Simulation summary

compound & space group & case & functional & result \\
\hline
GaTaO$_{4}$ & C2/m, #12 & (111) surface plane, terminated by O over TaO and Ga & DFT (r2SCAN) & outer atoms move out from slab middle (O) -0.02 Å \\
B2 YbRh & - & (100) surface plane, terminated by half a layer of Yb over Rh & DFT (r2SCAN) & outer atoms move out from slab middle (Yb) -0.20 Å \\
MgMnSi$_{2}$O$_{6}$ & C2/c, #15 & (010) surface plane, terminated by MgO$_{2}$ over MnO$_{2}$ & r2SCAN+U & outer atoms move out from slab middle (O) 0.00 Å; outer atoms move out from slab middle (Mg) -0.38 Å \\
rammelsbergite (NiAs$_{2}$) & - & (010) surface plane, terminated by As over Ni & DFT (r2SCAN) & outer atoms move out from slab middle (As) 0.00 Å \\
BaZn2Si2O7 & Cmcm & (001) surface, ending in half a plane of Zn over 2 O & DFT (r2SCAN) & outer atoms move out from slab middle (Zn) -0.35 Å \\
NdOs$_{4}$B$_{4}$ & P4$_{2}$/n, #86 & (001) surface plane, terminated by Os$_{2}$B$_{2}$ over Nd & DFT (r2SCAN) & outer atoms move out from slab middle (B) -0.16 Å; outer atoms move out from slab middle (Os) -0.18 Å \\
Mg(ClO4)2·2H2O & C2/m & (100) surface, ending in O over O and 2 H & r2SCAN+rVV10 & outer atoms move out from slab middle (O) -0.33 Å \\
Rh$_{3}$In$_{2}$S$_{2}$ & R-3m, #166 & (10-11) surface plane, terminated by half a layer of RhIn over S & DFT (r2SCAN) & outer atoms move out from slab middle (In) -0.26 Å; outer atoms move out from slab middle (Rh) -0.07 Å \\
CaMn$_{2}$P$_{2}$ & P-3m1, #164 & (10-10) surface plane, terminated by MnP over Ca & DFT (r2SCAN) & outer atoms move out from slab middle (Mn) -0.63 Å; outer atoms move out from slab middle (P) -0.15 Å \\
CaBiCuSe$_{3}$ & P2$_{1}$/m, #11 & (10-1) surface plane, terminated by Ca over Se & r2SCAN+rVV10 & outer atoms move out from slab middle (Ca) -0.61 Å \\
In$_{2}$Se$_{5}$ & I4/m, #87 & (101) surface plane, terminated by Se over In, Se and Se & r2SCAN+rVV10 & outer atoms move out from slab middle (Se) 0.30 Å \\
Ti$_{2}$N$_{2}$S & P6$_{3}$/mmc, #194 & (10-10) surface plane, terminated by half a layer of S over TiN & DFT (r2SCAN) & outer atoms move out from slab middle (S) 0.10 Å \\
Sr$_{2}$Sn & Pnma, #62 & (100) surface plane, terminated by Sr over Sr & DFT (r2SCAN) & outer atoms move out from slab middle (Sr) -0.54 Å \\
CH$_{5}$B$_{9}$Br$_{5}$Cs & P4/nmm, #129 & (100) surface plane, terminated by H over 2 Br and B & r2SCAN+rVV10 & outer atoms move out from slab middle (H) 0.11 Å \\
K$_{2}$AuSb & Cmcm, #63 & (110) surface plane, terminated by half a layer of K over Sb & r2SCAN+rVV10 & outer atoms move out from slab middle (K) -0.46 Å \\
Ca$_{5}$AgO$_{6}$ & C2/m, #12 & (10-1) surface plane, terminated by O over Ca$_{5}$AgO$_{4}$ & DFT (r2SCAN) & outer atoms move out from slab middle (O) 0.03 Å \\